{"compound": "amorphous form of InGaZnO₄", "system": "Zn atom (bonded to 4 O; 2.95 Å from the defect) at interstitial H (charge -1; as a hydroxyl; nearest metals Ga at 2.5 Å, In at 2.7 Å, In at 2.9 Å, In at 2.9 Å and Zn at 3.0 Å)", "method": "r2SCAN meta-GGA", "remark": "not checked against measurements; a learned potential made the glass; it may ionize in a larger cell; metals trap two of the electrons, and in HSE06 such forms are almost never as stable as charge +1; includes a lasting rearrangement of the glass; without the cell's charged background, about 0.2 eV higher per unit of positive charge; with the core hole its sign may differ", "Zn 1s binding energy shift in the initial-state approximation, relative to the Zn mean in the pristine film [eV]": 0.03, "initial-state Zn 1s core-level shift (CLS) from the same atom's binding energy in the pristine structure [eV]": 0.02}
{"compound": "densified amorphous SiO2", "system": "reaction Si-O + HF → Si-F + H-O of one molecule with one Si-O bond, at one 1.64 Å bond picked for a low product, with the attacked Si bonded to 4 O, and the leaving O to 2 Si at an angle of 123° to the bond", "method": "r2SCAN on r2SCAN+rVV10 geometries", "remark": "barely checked against measurements; the glass is a bond-switching model; probably about 0.2 eV too low, to judge by coupled cluster on molecules; a higher saddle may lie on the way", "transition state energy E_TS (referenced to the free gas and pristine glass) [eV]": 0.70, "barrier to reaction from the molecule's energetically most favourable state beside the bond [eV]": 0.50}